Calculated properties

| formula | space group | case | theory | remark | result |
|---|---|---|---|---|---|
| SrSeS | Cmcm | on the lattice of BaSeS | HSE06+D3 | - | mean nearest-neighbour distance 2.576 Å; average distance from the Sr site to its 9 nearest neighbors 3.281 Å |
| CsRbCd2As2 | P-3m1, trigonal | using the CsKCd2As2 cell parameters | HSE06 hybrid DFT | - | mean nearest-neighbour distance 3.020 Å; average distance from the Rb site to its 12 nearest neighbors 3.718 Å |
| Ca2OTe | I-42d | on the lattice of Cd2OTe | r2SCAN meta-GGA | - | mean nearest-neighbour distance 2.360 Å; average distance from the Ca site to its 2 nearest neighbors 2.166 Å |
| Sr2PtO4 | Cmmm, orthorhombic | using the Ca2PtO4 cell parameters | r2SCAN meta-GGA | - | mean nearest-neighbour distance 2.126 Å; average distance from the Sr site to its 6 nearest neighbors 2.353 Å |
| MgAu3 | I4/mmm, tetragonal | using the TiAu3 cell parameters | r2SCAN meta-GGA | - | mean nearest-neighbour distance 2.839 Å; average distance from the Mg site to its 12 nearest neighbors 2.892 Å |
| Pb5Au2O8 | I4/mmm | on the lattice of Ba5Au2O8 | r2SCAN meta-GGA | - | mean nearest-neighbour distance 2.240 Å; average distance from the Pb site to its 8 nearest neighbors 2.834 Å |
| KCd2BO3BrCl | R3, rhombohedral | using the RbCd2BO3BrCl cell parameters | HSE06 hybrid DFT | - | mean nearest-neighbour distance 2.032 Å; average distance from the K site to its 6 nearest neighbors 3.413 Å |
| Ba2OTe | P4/nmm | +3% shear strain between [001] and [100] | r2SCAN meta-GGA | - | mean nearest-neighbour distance 2.788 Å; shortest O nearest-neighbour distance 2.444 Å; largest O–ligand distance in the first coordination shell 2.715 Å |
| ZrCoAs | F-43m, cubic | +2.4% equibiaxial strain in (001), other strain components zero | r2SCAN meta-GGA | - | mean nearest-neighbour distance 2.553 Å; shortest Zr nearest-neighbour distance 2.553 Å; largest Zr–ligand distance in the first coordination shell 2.553 Å |
| HfMoGe4 | C2/m | on the lattice of NbMoGe4 | r2SCAN meta-GGA | - | mean nearest-neighbour distance 2.698 Å; average distance from the Hf site to its 10 nearest neighbors 2.792 Å |
| ZrNi2P2 | I4/mmm, tetragonal | +1% equibiaxial strain in (100), other strain components zero | r2SCAN meta-GGA | - | mean nearest-neighbour distance 2.358 Å; shortest Ni nearest-neighbour distance 2.232 Å; largest Ni–ligand distance in the first coordination shell 2.243 Å |
| CsRbSbF5 | Amm2, orthorhombic | +1.6% equibiaxial strain in (100), other strain components zero | r2SCAN meta-GGA | - | mean nearest-neighbour distance 2.281 Å; largest Rb–ligand distance in the first coordination shell 3.489 Å |
| SrGeTe2 | R-3m, rhombohedral | using the CaGeTe2 cell parameters | r2SCAN meta-GGA | - | mean nearest-neighbour distance 3.051 Å; average distance from the Sr site to its 6 nearest neighbors 3.232 Å |
| Mo4WRu3 | P4/mmm, tetragonal | using the Ti4WRu3 cell parameters | r2SCAN meta-GGA | - | mean nearest-neighbour distance 2.662 Å; average distance from the Mo site to its first coordination shell 2.792 Å |
| TiSnS2Te2 | C2, monoclinic | using the WSnS2Te2 cell parameters | HSE06 hybrid DFT | - | mean nearest-neighbour distance 2.469 Å; average distance from the Ti site to its 2 nearest neighbors 2.297 Å |
| AlGaP2O8 | Cm | on the lattice of AlGaV2O8 | r2SCAN meta-GGA | - | mean nearest-neighbour distance 1.694 Å; average distance from the P site to its first coordination shell 1.723 Å |
| SrCu2SiSe4 | I-42m, tetragonal | using the CaCu2SiSe4 cell parameters | r2SCAN meta-GGA | - | mean nearest-neighbour distance 2.394 Å; average distance from the Sr site to its 4 nearest neighbors 2.949 Å |
| ScV2N3 | Immm, orthorhombic | using the ScTi2N3 cell parameters | r2SCAN meta-GGA | - | mean nearest-neighbour distance 2.098 Å; average distance from the V site to its 6 nearest neighbors 2.141 Å |
| LiCa2AsO | P4/mmm | on the lattice of LiCa2PO | HSE06 hybrid DFT | - | mean nearest-neighbour distance 2.338 Å; average distance from the As site to its 12 nearest neighbors 3.135 Å |
| CsCl2 | C2/m, monoclinic | using the CsBr2 cell parameters | DFT (PBEsol) | - | mean nearest-neighbour distance 2.801 Å; average distance from the Cl site to its first coordination shell 2.468 Å |
| Co2SbAsSe2 | P2_1, monoclinic | using the Co2SbAsS2 cell parameters | HSE06 hybrid DFT | - | mean nearest-neighbour distance 2.335 Å; average distance from the Se site to its 4 nearest neighbors 2.368 Å |
| RhIr2Al4 | R-3m, rhombohedral | using the RhCo2Al4 cell parameters | r2SCAN meta-GGA | - | mean nearest-neighbour distance 2.421 Å; average distance from the Ir site to its 11 nearest neighbors 2.573 Å |
| palladium diphosphide (PdP2) | C2/c, monoclinic | using the NiP2 cell parameters | r2SCAN meta-GGA | - | mean nearest-neighbour distance 2.154 Å; average distance from the Pd site to its 4 nearest neighbors 2.225 Å |
| BaCa2Br6 | P-31m, trigonal | uniaxial ε_[0001] = +2.4%, ε⊥ = 0 | HSE06 hybrid DFT | - | mean nearest-neighbour distance 2.958 Å; shortest Br nearest-neighbour distance 2.917 Å; largest Br–ligand distance in the first coordination shell 3.282 Å |
| ZrTi2CuO | I4/mcm, tetragonal | using the ZrTi2PdO cell parameters | r2SCAN meta-GGA | - | mean nearest-neighbour distance 2.246 Å; average distance from the Cu site to its 8 nearest neighbors 2.774 Å |
| BaAl3Si | I4mm, tetragonal | using the BaGa3Si cell parameters | r2SCAN meta-GGA | doubtful: two programs disagree under PBEsol | mean nearest-neighbour distance 2.741 Å |
| LaYPt2 | Amm2, orthorhombic | +1.6% equibiaxial strain in (001), other strain components zero | r2SCAN meta-GGA | - | mean nearest-neighbour distance 2.970 Å; shortest Y nearest-neighbour distance 3.010 Å; largest Y–ligand distance in the first coordination shell 3.098 Å |
| Zn2ScPd2 | C2/m | on the lattice of Mg2ScPd2 | r2SCAN meta-GGA | - | mean nearest-neighbour distance 2.749 Å; average distance from the Zn site to its 14 nearest neighbors 3.050 Å |
| TaCoCu4 | F-43m, cubic | using the TaIrCu4 cell parameters | r2SCAN meta-GGA | - | mean nearest-neighbour distance 2.502 Å; average distance from the Co site to its 16 nearest neighbors 2.810 Å |
| ScAlN2 | R3m, rhombohedral | uniaxial ε_[0001] = +3%, ε⊥ = 0 | DFT (PBEsol) | - | mean nearest-neighbour distance 1.973 Å; shortest N nearest-neighbour distance 1.932 Å; largest N–ligand distance in the first coordination shell 2.177 Å |
| anticotunnite lithium sulphide | - | -1.5% equibiaxial strain in (100), other strain components zero | r2SCAN meta-GGA | - | mean nearest-neighbour distance 2.399 Å; shortest S nearest-neighbour distance 2.369 Å; largest S–ligand distance in the first coordination shell 2.811 Å |
| gold(II) fluoride (AuF2) | Cmce, orthorhombic | uniaxial ε_[001] = +2%, ε⊥ = 0 | r2SCAN+D3(BJ) | - | mean nearest-neighbour distance 2.090 Å; shortest F nearest-neighbour distance 2.090 Å; largest F–ligand distance in the first coordination shell 2.090 Å |